First-principles data

[r2SCAN+D3(BJ)] AsPO2F2 [P1, no. 1] (remark: doubtful: the cell and its end members may not have kept one structure): alloy formation enthalpy from the Cc parent compounds AsOF and POF = -19.58 meV per atom